Computed values

Compound, Space group, Method, Remark, Highest-frequency Γ mode without LO–TO splitting [1/cm]
TiNb₂HfO₈, "Imm2, No. 44", MACE-MPA-0 (machine-learned potential), without LO-TO splitting, 608
Ag₅Se₄, "I4/m, No. 87", PET-MAD-S 1.6 (machine-learned potential), without LO-TO splitting, 225
IrLi₄O₄, "I4/m, No. 87", MACE-MPA-0 (machine-learned potential), not the ground state; doubtful: it relaxed to a cell whose proportions differ from the given one's by over 8%; without LO-TO splitting, 603
CuCo₄, "R3̄m, No. 166", SevenNet-0 (machine-learned potential), without LO-TO splitting, 270
Al₂Zn₄Sc₃, "C2/m, No. 12", PET-OMAD-S (machine-learned potential), without LO-TO splitting, 324
In₃NiRh₂Mg₃, "P6̄2m, No. 189", SevenNet-l3i5 (machine-learned potential), without LO-TO splitting, 226
NiCo₂Ru₃, "P3m1, No. 156", DFT (r2SCAN), without LO-TO splitting, 294
AlInBP₃, "Imm2, No. 44", DFT (r2SCAN), without LO-TO splitting, 630
In₈AuPd₆, "R3̄, No. 148", PET-OMat-S (machine-learned potential), without LO-TO splitting, 178
GaCo₃Mg₂, "P6₃/mmc, No. 194", PET-OMat-S (machine-learned potential), without LO-TO splitting, 307
TiZr₂C₂, "C2/m, No. 12", DFT (PBEsol), without LO-TO splitting, 623
Cd₅S₃Te₂, "Imm2, No. 44", PET-OMat-S (machine-learned potential), without LO-TO splitting, 273